DFT results

According to r²SCAN+rVV10, Ba3Pt2Sb4 (C2/m) has a mean Bader atomic volume of barium of 27.7 Å³, a mean Bader atomic volume of platinum of 27.8 Å³ and a mean Bader atomic volume of antimony of 32.8 Å³.
At the r²SCAN+U level, K₂NpSnBr₈ (P2/m, no. 10) shows a mean Bader atomic volume of potassium of 22.7 Å³, a mean Bader atomic volume of neptunium of 19.8 Å³, a mean Bader atomic volume of tin of 24.9 Å³ and a mean Bader atomic volume of bromine of 44.1 Å³.
According to r2SCAN, ScZr₂ (C2/m, no. 12) has a mean Bader atomic volume of scandium of 14.6 Å³ and a mean Bader atomic volume of zirconium of 28.3 Å³.
At the r2SCAN level, Ti₄ON (I4₁md, no. 109) shows a mean Bader atomic volume of titanium of 13.0 Å³, a mean Bader atomic volume of oxygen of 9.7 Å³ and a mean Bader atomic volume of nitrogen of 11.6 Å³.
According to r²SCAN+U, FrLiMoO₄ (F-43m, no. 216) has a mean Bader atomic volume of francium of 42.2 Å³, a mean Bader atomic volume of lithium of 2.9 Å³, a mean Bader atomic volume of molybdenum of 11.5 Å³ and a mean Bader atomic volume of oxygen of 19.8 Å³.
According to r2SCAN, Na2ZrSe2S (C2/m) has a mean Bader atomic volume of sodium of 9.3 Å³, a mean Bader atomic volume of zirconium of 13.2 Å³, a mean Bader atomic volume of selenium of 36.3 Å³ and a mean Bader atomic volume of sulfur of 33.0 Å³.
According to r2SCAN, Cu₂Zn₅ (C2/c, no. 15) has a mean Bader atomic volume of copper of 13.0 Å³ and a mean Bader atomic volume of zinc of 13.1 Å³.
At the r2SCAN level, Y₄RuAg (F-43m, no. 216) shows a mean Bader atomic volume of yttrium of 21.0 Å³, a mean Bader atomic volume of ruthenium of 35.4 Å³ and a mean Bader atomic volume of silver of 33.1 Å³.
At the r2SCAN level, YFeGa₅ (P4/mmm, no. 123) shows a mean Bader atomic volume of yttrium of 14.9 Å³, a mean Bader atomic volume of iron of 13.6 Å³ and a mean Bader atomic volume of gallium of 18.7 Å³.
At the r2SCAN level, Ba₆IrCu₂ (Pnnm, no. 58) shows a mean Bader atomic volume of barium of 45.7 Å³, a mean Bader atomic volume of iridium of 45.5 Å³ and a mean Bader atomic volume of copper of 46.4 Å³.
According to r²SCAN+rVV10, La₃SiN (Pnma, no. 62) has a mean Bader atomic volume of lanthanum of 24.4 Å³, a mean Bader atomic volume of silicon of 36.6 Å³ and a mean Bader atomic volume of nitrogen of 14.9 Å³.
According to r²SCAN+rVV10, Li3CeY2Te6 (C2/m) has a mean Bader atomic volume of lithium of 4.3 Å³, a mean Bader atomic volume of cerium of 22.2 Å³, a mean Bader atomic volume of yttrium of 16.4 Å³ and a mean Bader atomic volume of tellurium of 47.1 Å³.
At the r2SCAN level, SrPd₄Ga₂ (P4₂/mnm, no. 136) shows a mean Bader atomic volume of strontium of 17.6 Å³, a mean Bader atomic volume of palladium of 19.2 Å³ and a mean Bader atomic volume of gallium of 14.9 Å³.
At the r²SCAN+rVV10 level, La₂AsBr₂ (P-3m1, no. 164) shows a mean Bader atomic volume of lanthanum of 23.4 Å³, a mean Bader atomic volume of arsenic of 34.7 Å³ and a mean Bader atomic volume of bromine of 39.5 Å³.
At the r²SCAN+rVV10 level, Tl4BiF7 (C2/m) shows a mean Bader atomic volume of thallium of 28.8 Å³, a mean Bader atomic volume of bismuth of 17.1 Å³ and a mean Bader atomic volume of fluorine of 16.0 Å³.
At the r2SCAN level, Mg₇Al₃ (C2/m, no. 12) shows a mean Bader atomic volume of magnesium of 9.2 Å³ and a mean Bader atomic volume of aluminum of 46.2 Å³.
According to r²SCAN+U, Tl4CdPu3O12 (Im-3m) has a mean Bader atomic volume of thallium of 24.9 Å³, a mean Bader atomic volume of cadmium of 14.8 Å³, a mean Bader atomic volume of plutonium of 13.6 Å³ and a mean Bader atomic volume of oxygen of 13.4 Å³.
According to r²SCAN+rVV10, La₂PtAs (Cmcm, no. 63) has a mean Bader atomic volume of lanthanum of 22.4 Å³, a mean Bader atomic volume of platinum of 30.3 Å³ and a mean Bader atomic volume of arsenic of 33.7 Å³.
According to r2SCAN, LaTiNbGe₂ (I-4m2, no. 119) has a mean Bader atomic volume of lanthanum of 21.9 Å³, a mean Bader atomic volume of titanium of 12.7 Å³, a mean Bader atomic volume of niobium of 20.0 Å³ and a mean Bader atomic volume of germanium of 24.6 Å³.
According to r²SCAN+U, Zn₄Ni₅Te₃O₁₈ (C2/c, no. 15) has a mean Bader atomic volume of zinc of 9.8 Å³, a mean Bader atomic volume of nickel of 9.0 Å³, a mean Bader atomic volume of tellurium of 8.6 Å³ and a mean Bader atomic volume of oxygen of 12.1 Å³.
According to r2SCAN, Mo₂Fe₃Ni (P6₃/mmc, no. 194) has a mean Bader atomic volume of molybdenum of 15.0 Å³, a mean Bader atomic volume of iron of 11.1 Å³ and a mean Bader atomic volume of nickel of 11.8 Å³.
At the r2SCAN level, ScHf₂Zn₆ (P6/mmm, no. 191) shows a mean Bader atomic volume of scandium of 11.7 Å³, a mean Bader atomic volume of hafnium of 15.8 Å³ and a mean Bader atomic volume of zinc of 17.8 Å³.
According to r2SCAN, Bi₂MgInO₆ (R3, no. 146) has a mean Bader atomic volume of bismuth of 17.4 Å³, a mean Bader atomic volume of magnesium of 4.8 Å³, a mean Bader atomic volume of indium of 11.9 Å³ and a mean Bader atomic volume of oxygen of 13.9 Å³.
At the r²SCAN+U level, Ca₂LaFe₂GaO₈ (Pm, no. 6) shows a mean Bader atomic volume of calcium of 11.6 Å³, a mean Bader atomic volume of lanthanum of 17.4 Å³, a mean Bader atomic volume of iron of 8.6 Å³, a mean Bader atomic volume of gallium of 6.8 Å³ and a mean Bader atomic volume of oxygen of 13.3 Å³.
According to r²SCAN+rVV10, CsSr2Cl5 (Immm) has a mean Bader atomic volume of cesium of 38.6 Å³, a mean Bader atomic volume of strontium of 18.4 Å³ and a mean Bader atomic volume of chlorine of 33.7 Å³.
At the r²SCAN+rVV10 level, Ba₂MgSnS₅ (Cmc2₁, no. 36) shows a mean Bader atomic volume of barium of 25.7 Å³, a mean Bader atomic volume of magnesium of 6.3 Å³, a mean Bader atomic volume of tin of 17.9 Å³ and a mean Bader atomic volume of sulfur of 31.5 Å³.
At the r²SCAN+U level, CsFePdF₆ (P312, no. 149) shows a mean Bader atomic volume of cesium of 37.3 Å³, a mean Bader atomic volume of iron of 7.3 Å³, a mean Bader atomic volume of palladium of 15.8 Å³ and a mean Bader atomic volume of fluorine of 16.0 Å³.
According to r²SCAN+rVV10, C₁₈H₁₂ (P2₁/c, no. 14) has a mean Bader atomic volume of carbon of 11.2 Å³ and a mean Bader atomic volume of hydrogen of 6.5 Å³.
At the r2SCAN level, CaRu4P3 (P4/mmm) shows a mean Bader atomic volume of calcium of 12.7 Å³, a mean Bader atomic volume of ruthenium of 16.0 Å³ and a mean Bader atomic volume of phosphorus of 15.4 Å³.
At the r2SCAN level, GdMnB₄ (Pbam, no. 55) shows a mean Bader atomic volume of gadolinium of 14.0 Å³, a mean Bader atomic volume of manganese of 9.7 Å³ and a mean Bader atomic volume of boron of 8.8 Å³.
At the r2SCAN level, FeCuAl2 (P4/mmm) shows a mean Bader atomic volume of iron of 18.4 Å³, a mean Bader atomic volume of copper of 17.2 Å³ and a mean Bader atomic volume of aluminum of 7.3 Å³.
At the r²SCAN+rVV10 level, C₉H₈F₇NSi (P-1, no. 2) shows a mean Bader atomic volume of nitrogen of 11.8 Å³, a mean Bader atomic volume of hydrogen of 6.5 Å³, a mean Bader atomic volume of silicon of 3.6 Å³, a mean Bader atomic volume of carbon of 9.0 Å³ and a mean Bader atomic volume of fluorine of 15.4 Å³.